[r2SCAN+U] juangodoyite Na2Cu(CO3)2 (space group P21/c): theoretical density = 3.01 g/cc, energy relative to competing phases = -28 meV atom⁻¹ [experimental value: density 2.984 g/cm³ (juangodoyite, powder, calculated from X-ray cell)]
[r2SCAN] La4Au2O9 (space group Pbcn, orthorhombic): theoretical density = 7.79 g/cc, energy relative to competing phases = 7 meV atom⁻¹, atomization energy per atom = 5.84 eV/atom
[r2SCAN] TcRu3 (space group P63/mmc): theoretical density = 12.21 g/cc, energy relative to competing phases = -20 meV atom⁻¹, atomization energy per atom = 6.36 eV/atom, DOS(EF) = 0.73 per eV per atom
[r2SCAN+rVV10] ScPt2In2 (space group Pmmn, orthorhombic): theoretical density = 11.10 g/cc, energy relative to competing phases = 20 meV atom⁻¹, atomization energy per atom = 5.22 eV/atom, DOS(EF) = 0.46 per eV per atom
[r2SCAN+U+rVV10] NH4Cu4(PO3F)4Cl (space group P4/nmm): theoretical density = 3.30 g/cc, energy relative to competing phases = 4 meV atom⁻¹
[r2SCAN] CdAl4As4S (space group Cm, monoclinic): theoretical density = 3.96 g/cc, energy relative to competing phases = -8 meV atom⁻¹, atomization energy per atom = 3.66 eV/atom
[r2SCAN] TiV3 (space group P4/nmm): theoretical density = 5.66 g/cc, energy relative to competing phases = 25 meV atom⁻¹, atomization energy per atom = 4.66 eV/atom, DOS(EF) = 1.22 per eV per atom
[r2SCAN+rVV10] K2SnO3 (space group Cmc21, orthorhombic), ISPIN = 1: theoretical density = 3.94 g/cc, atomization energy per atom = 4.14 eV/atom [experimental value: K2SnO3 (Pnma): density 3.83 g/cm³ (X-ray density, X-ray diffraction)]
[HSE06] Ca3Sn2N2 (space group I4/mmm): theoretical density = 4.57 g/cc, energy relative to competing phases = 14 meV atom⁻¹
[r2SCAN+U] MnO2 (space group P-31m): theoretical density = 5.32 g/cc, energy relative to competing phases = 73 meV atom⁻¹ [experimental value: MnO2 (phase not stated): density 5 g/cm³ (298 K)]
[r2SCAN] CsK2Sc(PO4)2 (space group P-3m1, trigonal): theoretical density = 3.59 g/cc, energy relative to competing phases = -12 meV atom⁻¹, atomization energy per atom = 5.34 eV/atom
[r2SCAN] Ga2SiTe (space group P-4m2, tetragonal): theoretical density = 4.76 g/cc, energy relative to competing phases = 37 meV atom⁻¹, atomization energy per atom = 3.34 eV/atom
[r2SCAN+rVV10] Ag2WSe4 (space group I-42m): theoretical density = 6.38 g/cc, energy relative to competing phases = 94 meV atom⁻¹, atomization energy per atom = 3.88 eV/atom
[r2SCAN+rVV10] Li2HfP2 (space group P-4m2): theoretical density = 4.32 g/cc, energy relative to competing phases = 263 meV atom⁻¹, atomization energy per atom = 4.20 eV/atom
[r2SCAN] SrZnAsF (space group P4/nmm, tetragonal): theoretical density = 5.35 g/cc, energy relative to competing phases = -18 meV atom⁻¹, atomization energy per atom = 3.87 eV/atom
[r2SCAN] RbCuZrTe3 (space group P21/m, monoclinic): theoretical density = 5.32 g/cc, energy relative to competing phases = -29 meV atom⁻¹, atomization energy per atom = 3.82 eV/atom